crystal, case, functional, remark, solution energy with NH3 consumed and H2O released [eV per N]
Pca2_1 HfO2 (100) slab in vacuum (6 cation layers), "polar axis c, 1×2 cell, bare, doped with 2 N for O and 1 O vacancy per 51 Å² cell, dopants in the second cation layer", one-shot HSE06 on r2SCAN+rVV10 orbitals and geometries, not checked against measurements, 2.834